First-principles data

| crystal | space group | system | theory | remark | ¹⁷O isotropic hyperfine coupling constant [MHz] | uniaxial hyperfine constant b of the oxygen-17 nucleus (A∥ = a + 2b) [MHz] | eQV_zz/h at the ¹⁷O nucleus [MHz] | atomic spin population (Voronoi partitioning) [electrons] |
|---|---|---|---|---|---|---|---|---|
| α-quartz SiO2 | P3221 | interstitial Na, charge 0, spin 1/2, about C1 symmetry, nucleus: O with 2 Si at 1.60 to 1.72 Å and 1 Na at 2.18 Å, 1.72 Å from the atom with the most spin | DD-PBE0 on HSE06 geometries | this charge is never the stable one | -28.5 | -2.57 | -5.89 | 0.021 |